Computed values

* orthorhombic Si3Ta2Ti3 in Ama2, #40, neutral Ti-on-Ta antisite defect (15-fold site), 32 atoms per supercell: PBEsol mean density of states in a window of roughly ±0.4 eV centred on EF 0.747 states/eV per atom
* O3-potassium chromium disulfide(11-20) slab, 7.2-Å-thick slab: PBEsol VBM depth below vacuum 3.3 eV
* Zr2SnPtS8 in C2/m: MACE-MPA-0 (machine-learned potential) (remark: doubtful: it includes the strain energy of another functional's geometry) enthalpy of formation -0.8 eV per atom
* NbSiC2 in P63mc, P substituting for C (next to 3 Nb and 1 Si), 1 in 16: r2SCAN+D3(BJ)-ATM mean density of states in a window of roughly ±0.4 eV centred on EF 0.374 states/eV per atom